Calculated properties

HSE06-D3(BJ) on r²SCAN+rVV10 geometries run on a bilayer of GaSe-type GaInSe2 (Se-Ga-In-Se from the bottom) sliding from AbbA BccB to AbbA CaaC stacking, sites lettered from the bottom, anions in capitals (remark: not checked against measurements) finished: shift in the vacuum electrostatic potential step, Δ(V_above − V_below) = 18.1 mV, switchable out-of-plane polarization P_2D (half the absolute change in dipole per area) = 0.080 pC/m
HSE06-D3(BJ) on r²SCAN+rVV10 geometries run on bilayer of GaSe-type GaInS2 (S-In-Ga-S from the bottom) on ZrS2 sliding from AbC AbbA to AbC BccB stacking, sites lettered from the bottom, anions in capitals, strained to a common lattice (remark: not checked against measurements) finished: shift in the vacuum electrostatic potential step, Δ(V_above − V_below) = -8.7 mV, switchable out-of-plane polarization P_2D (half the absolute change in dipole per area) = 0.039 pC/m